At the HSE level, interstitial H near the interface of nitrided SiO2 on Si0.75Ge0.25(110) strained to Si (site in a-SiO2 at 5.1 Å from interface no. 2, bound to 1 O in the +1 state and to 1 Si in the -1 state) (remark: one site in one model) shows a total spin magnetic moment (q = 0) of 1 μ_B, an IAO charge on the hydrogen atom (q = 0) of 0.01 e and a Hirshfeld spin population of the most spin-polarized atom, H, charge state 0 of 0.84 μ_B. According to HSE, a regular Si–Si bond carrying 2 additional Cl atoms, near the SiO2/Si(001) interface (structural model 2) (d_int = 1.9 Å (in Si, from interface #1)) (remark: one site in one model; the defect moves or rebonds away from this site; its rebonding leaves an atom further out short of a bond) has a total spin magnetic moment (q = +1) of 1 μ_B and a Hirshfeld spin population of the most spin-polarized atom, Si, charge state +1 of 0.38 μ_B.